Calculated properties

When a (10-14)-oriented surface of MgScAlO4 (#160) is calculated with r²SCAN+rVV10 (remark: may be polar), the E_surf is 1.9 J m⁻².
When the (100) surface of Ag2HgSiTe2Se2 (C2) is calculated with r2SCAN (remark: may be polar), the E_surf is 0.5 J m⁻².
We ran r2SCAN on a (101)-oriented surface of Nb5Ga3 (#140) and found that its E_surf is 2.3 J m⁻².
When a (110)-oriented surface of Sc2PdAl (#225) is calculated with r2SCAN, the E_surf is 1.2 J m⁻².
We ran r2SCAN on a (001)-oriented surface of Co7Al3 (#123) and found that its E_surf is 2.4 J m⁻².
We ran r²SCAN+rVV10 on a (010)-oriented surface of SnTa2Se4 (#44) and found that its E_surf is 0.2 J m⁻².
When a (0001)-oriented surface of SrSn3Se4 (#166) is calculated with r²SCAN+rVV10, the E_surf is 0.4 J m⁻².
When a (110)-oriented surface of BaPt5Ge2 (#71) is calculated with r2SCAN, the E_surf is 0.8 J m⁻².